We ran an independent-particle absorption spectrum (r2SCAN, shifted to HSE06's gap) on Nb₄Zr₄CuLi₁₁Te₈O₄₈ (P1) (gap: HSE06, wavelength: 589, thickness: 500) and found that its computed optical absorption edge minus bandgap is 0.34 eV, its refractive index at 589 nm is 2.14 and its optical birefringence at 589 nm is 0.074.
We ran an independent-particle absorption spectrum (r2SCAN, shifted to HSE06's gap) on Sc₂Ge₂O₇ (Fd3̄m) (gap: HSE06, wavelength: 589, thickness: 500) and found that its computed optical absorption edge minus bandgap is 0.11 eV, its refractive index at 589 nm is 2.02 and its optical birefringence at 589 nm is 0.000. As measured, Sc2Ge2O7 (C2/m) has a refractive index of 1.847.
We ran an independent-particle absorption spectrum (r2SCAN+rVV10, shifted to G0W0's gap) on CdAs2O6 (P-31m) (gap: G0W0, wavelength: 589, thickness: 500) and found that its computed optical absorption edge minus bandgap is 0.50 eV, its refractive index at 589 nm is 1.88 and its optical birefringence at 589 nm is 0.049.
When Mg3Hg2Be5F20 (I41/a) (gap: HSE06, wavelength: 589, thickness: 500) is calculated with an independent-particle absorption spectrum (r2SCAN, shifted to HSE06's gap), the computed optical absorption edge minus bandgap is 0.47 eV, the refractive index at 589 nm is 1.51 and the optical birefringence at 589 nm is 0.005.
When Rb₂Si₄O₉ (P6₃/m) (gap: G0W0, wavelength: 193, thickness: 500) is calculated with an independent-particle absorption spectrum (r2SCAN, shifted to G0W0's gap), the computed optical absorption edge minus bandgap is 1.29 eV, the refractive index at 193 nm is 1.66 and the optical birefringence at 193 nm is 0.023.